formula; case; functional; remark; result
2H-MoS2 (P63/mmc) with Nb on 3.12% of the Mo sites (5.8×10²⁰ cm⁻³); bulk layered crystal, periodic array of neutral dopants, at the undoped r2SCAN+rVV10 lattice, no spin-orbit coupling; HSE06 on r2SCAN+rVV10 geometries; not checked against measurements; root-mean-square matrix element for hole scattering by dopants, multiplied by the cell volume, at wavevector transfer 0.57 Å⁻¹ and 0.48 eV from the band edge 110 eV Å³
cubic diamond (carbon); Sn–vacancy defect pair (Sn_C–V_C), total magnetization (μB): 1 for q = -1, 0 for q = -2; HSE; such energies were too low in their lab check; "classical (Franck-Condon) emission energy for radiative electron capture at charge -1 2.16 eV; vertical electron photoionization energy of the defect in charge state -2 2.24 eV; vertical transition energy for radiative hole capture, initial charge state -2 3.05 eV; E_abs for hole photoemission to the valence band from q = -1 (vertical) 3.13 eV"
hydroxylated wurtzite ZnO(10-10), with 3.0 terminal OH, 3.0 bridging OH and 3.0 H2O per nm²; "C atom (in CHO2; bonded to H and 2 O) of reacted HCOOH (split into CHO2 (on Zn) and H (on O)), coverage 0.75 per nm²"; r2SCAN ΔSCF on r2SCAN+rVV10 geometries; "other products may be lower; less sure, as electrons probably drifted into a level that the hole pulls down"; E_B(C 1s) (adsorbate-free surface E_vac = 0, calibrated to one experimental line) 293.14 eV
amorphous InGaZnO4 with 6.9 OH per nm²; "Ga atom (in C2H5Ga; bonded to C, and to 3 O of the surface) of the adsorbed product of the step O-H* + O-GaEt2* → (O)2GaEt* + C2H6 (earlier: GaEt3 binds at O-H and loses Et as C2H6), coverage 0.86 per nm²"; HSE06 ΔSCF on r2SCAN+rVV10 geometries; "not checked against measurements; one small patch, and a learned potential made the glass; the surface is metastable, as it has a lower form; the product may have lower forms"; Ga 2p3/2 core-level binding-energy shift relative to Ga bonded to 3 C in gaseous GaEt3 -0.58 eV
Si(100)-(2×1):H surface (initially one H per dimer atom) with HF added at a coverage of 2.5 nm⁻²; recoil ejection of F from the surface, kick along the outward normal to the F atom, which has 1 F-Si bond to the surface and is outermost, 1.18 nm² cell at 0 K, one trajectory after a recoil of 5.077 eV, the departing fragment being the kicked atoms with any ligands that hung on them, less any that have broken away; r2SCAN molecular dynamics; may be off, as the trajectory didn't conserve energy well; "surface-normal kinetic energy of the escaping fragment at 7.81 fs 3.85 eV; surface-normal kinetic energy of the escaping fragment at 16.73 fs 1.96 eV; surface-normal kinetic energy of the escaping fragment at 51.23 fs 0.58 eV; surface-normal kinetic energy of the escaping fragment at 67.73 fs 0.32 eV; surface-normal kinetic energy of the escaping fragment at 148.73 fs 0.90 eV; surface-normal kinetic energy of the escaping fragment at 282.23 fs 0.01 eV"
(-111) HfF₄ surface; reaction HfCl4* → Hf vacancy + HfCl4(g) at a top Hf atom (originally bonded to 6 F), simulation cell with a 1.78 nm² cross-section parallel to the surface; RPBE//r2SCAN+rVV10; "not checked against measurements; a state may be metastable"; energy to desorb the etch product -0.17 eV
the reaction Hf(cyclo[CCHCHCHCH])(CH3)2(Cp)* → Hf(CH3)2(Cp)* + cyclo[CCHCHCHCH]* on Si-terminated HfSi(210) (axes b < c < a); -; harmonic transition-state theory on r2SCAN+rVV10//rev-vdW-DF2; the same calculation in rev-vdW-DF2 missed its lab check on barriers; log10 k_b (s⁻¹ per site, unit coverages) at 300 °C -1.9
bare h-La₂O₃(0001); "surface O atom (bonded to H and 3 La; donating an H bond to Cl; 0.4 Å above the adsorbate-free surface's top heavy atom) beside reacted HCl (split into Cl (on La) and H (on O)), adsorbed at an areal density of 0.83/nm²"; HSE06 ΔSCF on r2SCAN+rVV10 geometries; "its lab check passed, but had no case like this; the substrate's O line converged slowly; other products may be lower; a little less sure, as it converged slowly"; O 1s binding energy shift relative to the substrate peak 2.60 eV